fluorinated α-Al2O3(0001) with 10.2 F/nm², reaction Al* + F* + HI(g) → AlI* + HF(g) at a top Al atom (originally bonded to 3 F and 3 O), in a rebuilt form of the surface, 1.37 nm² cell
functional: HSE06-D3(BJ)//r²SCAN+rVV10
remark: not checked against measurements; the starting site has a lower form; the surface has many rebuilt forms, and lower ones may exist
reaction energy of the ligand's uptake: 0.00 eV

fluorinated (-111)-oriented slab of monoclinic HfO2 with 18.3 × 10¹⁴ fluorine atoms per cm², reaction Hf* + F* + CH3COOH(g) → Hf(CH3COO)* + HF(g) at a top Hf atom (originally bonded to already come out onto the surface, 6.3 Å from its site, and has 6 F), in a rebuilt form of the surface, 1.31 nm² cell
functional: RPBE//r²SCAN+rVV10
remark: not checked against measurements; a state may be metastable; the surface has many rebuilt forms, and lower ones may exist; the surface is metastable, as it has a lower form
reaction energy of the ligand's uptake: 1.09 eV